aqueous SiF<sub>3</sub>-OSiH<sub>3</sub> + HF<sub>2</sub>⁻ reaction (Si–O cleavage, SiO<sub>2</sub> cluster model), 1 M etchant, 2 more waters treated explicitly, associative channel; ωB97M-V/C-PCM//B3LYP-D4 (remark: this method missed its lab check); Gibbs free energy of the fourth transition state (Si-O bond cleavage) relative to the separated reactants at 25 °C: -22.7 kJ mol⁻¹; Gibbs free energy of the product complex relative to the separated reactants at 25 °C: -40.5 kJ mol⁻¹
H<sub>3</sub>PO<sub>4</sub> attack on a SiF<sub>3</sub>-NHCH<sub>3</sub> cluster representing SiCN with Si–N bond rupture in aqueous medium, 1 M etchant, 3 more waters treated explicitly, associative channel; PBE0-D3(BJ)/SMD//B3LYP-D4 (remark: this method missed its lab check; in ωB97M-V/SMD it lies below a neighboring minimum, so is no barrier from that side); Gibbs free energy of the fourth transition state (H transfer) relative to the separated reactants at 25 °C: -61.7 kJ mol⁻¹
aqueous SiF<sub>3</sub>-N(CH<sub>3</sub>)<sub>2</sub> + OH⁻ reaction (Si–N cleavage, SiCN cluster model), 1 M etchant, 3 more waters treated explicitly, associative channel; ωB97M-V/SMD//B3LYP-D4 (remark: this method missed its lab check; no saddle was found, so a constrained structure stands in for it); Gibbs free energy of the fourth transition state (Si-N bond cleavage) relative to the separated reactants at 25 °C: -62.3 kJ mol⁻¹
H<sub>3</sub>PO<sub>4</sub> attack on a SiF<sub>3</sub>-N(CH<sub>3</sub>)SiH<sub>3</sub> cluster representing SiCN with Si–N bond rupture in aqueous medium, 1 M etchant, 3 more waters treated explicitly, associative channel; r2SCAN-D4/SMD//B3LYP-D4 (remark: this method missed its lab check; no saddle was found, so a constrained structure stands in for it); ΔG‡ of TS4 measured from the separated reactants at 25 °C (Si–N scission and H transfer): 4.3 kJ mol⁻¹
HF<sub>2</sub>⁻-mediated Si–N bond breaking in the SiF<sub>3</sub>-NHSiF<sub>3</sub> cluster model of silicon nitride in water, 1 M etchant, 3 more waters treated explicitly, associative channel; ωB97M-V/SMD//B3LYP-D4 (remark: this method missed its lab check); free energy of TS4 (2 hydrogen transfers) relative to the isolated reactants at 25 °C: -13.6 kJ mol⁻¹; G(TS5) − G(separated reactants) for H transfer at 25 °C: -46.7 kJ mol⁻¹; ΔG of the fifth intermediate (adduct) vs. separated reactants at 25 °C: -51.0 kJ mol⁻¹; free-energy change at 25 °C on going from the separated reactants to the sixth transition state (cleavage of the Si-N bond): -46.0 kJ mol⁻¹; Gibbs free energy of the product complex relative to the separated reactants at 25 °C: -96.7 kJ mol⁻¹